Compound & Space group & System & Functional & Result \\
\hline
Cs2K2ZnIn2As4 & Pccm & - & r2SCAN, with faces that a learned potential relaxed and DFT didn't & 5 nm particle formation energy from slabs optimized with a machine learning potential rather than DFT -0.505 eV atom⁻¹ \\
Ta$_6$Au$_5$C$_4$(0001) & P-3m1, no. 164 & - & r²SCAN & ΔE$_{ads}$ of undissociated H$_2$O at the r²SCAN level -0.31 eV \\
Pb$_3$BiRu$_4$O$_{14}$ & C2, no. 5 & - & r²SCAN & heat of formation -1.2 eV atom⁻¹ \\
Ca$_7$Pb$_2$Ge$_7$F$_{48}$ & R3, no. 146 & - & r²SCAN & theoretical density 3.53 g/cc; ΔE vs. competing phases 35 meV per atom; E$_{coh}$ per atom 4.54 eV atom⁻¹ \\
Sr$_4$Bi$_6$O$_{19}$ & I23, no. 197 & - & the study of doping limits (r2SCAN, against HSE06's band edges) & p-type doping limit above the VBM 1.42 eV \\
Cs$_4$Li$_3$TaAs$_4$ & I-42m, no. 121 & - & HSE & theoretical band-gap energy 1.8 eV \\
Pd$_2$Sc$_{23}$Ga$_7$O$_{48}$ & P1, no. 1 & - & HSE & theoretical band gap with SOC 2.21 eV; ΔE vs. competing phases 36 meV per atom \\
Na$_2$Tl$_5$Ag$_3$Mg$_2$Hg$_2$S$_{14}$ & C222, no. 21 & V$_{Ag}^{×}$, Ag-rich & r²SCAN & formation energy 1.5 eV \\